Computed values

Q: What does r²SCAN+rVV10 give for SrHfTe3 (Pnma)?
A: The mean atomic volume is 31.7 Å³/atom.

Task: estimate the r²SCAN+U+rVV10 result for triclinic AgFeBrCl<sub>3</sub> (P1).
Answer: avg. spin mag. moment per Fe (own + induced) 5 Bohr magnetons